DFT results

Crystal & Space group & Case & Theory & Result \\
\hline
monoclinic SrBiO$_2$Br(010) surface & P2$_1$/m & 8.5 Å thick layer & HSE12 & CBM depth below vacuum 1.96 eV \\
MgY$_2$Se$_3$ & - & (001) slab, slab thickness of about 9 Å, surface indexed in the ordered cell & SG4 & computed electronic band gap 0.00 eV \\